DFT results

| compound | space group | case | method | surface energy [J/m²] |
|---|---|---|---|---|
| LiLa(CO3)2 | C2/c | (10-1) facet | r2SCAN+rVV10 | 0.6 |